First-principles data

With GGA-PBE, we obtain for the (100) surface of ZrO2 (Pca21) (5.3 Å film) an average nearest-neighbor distance of 2.019 angstrom, a height difference between the highest and lowest nuclei in the film of 4.549 angstrom and a minimum atomic pair distance r_min of 2.014 angstrom.
With PET-OMat-S (machine-learned potential), we obtain for Al4Sb3As (P-43m) a formation energy of -0.21 eV per atom.
With GGA-PBEsol, we obtain for In4GaSb2As3 (Cm) a volume per atom of 29.5 Å^3/atom.
Calculations on a 2D slab of GeCrTe3 (R-3) (1L) with r2SCAN+D3(BJ) yield an E_vac − E_CBM of 4.44 eV.
Calculations on KAgAlF5 (Pmmm) with GGA-PBE (remark: doubtful: the cell and its end members may not have kept one structure) yield an excess enthalpy over a mechanical mixture of P4/mmm K2AlF5 and P4/mmm Ag2AlF5 of -0.852 meV atom⁻¹.
Calculations on a sheet of Ge2RhVTe6 (R3) (1 layer) with PBE+D3(BJ) yield a magnetic moment of 0.21 μ_B/atom.
With GGA-PBE, we obtain for a (110) slab of RuTi (thickness: approx. 9 Å) a N(E) within ~0.2 eV of E_F of 0.725 states/eV per atom.
Calculations on the IrCo6(100) surface (C2/m) (8.2 Å thick film) with GGA-PBE yield a N(E) within ~0.2 eV of E_F of 1.064 states/eV per atom, a spin polarisation in the vicinity of the Fermi level of -60.03 % and a maximum spin magnetic moment on a single atom of 1.824 μ_B.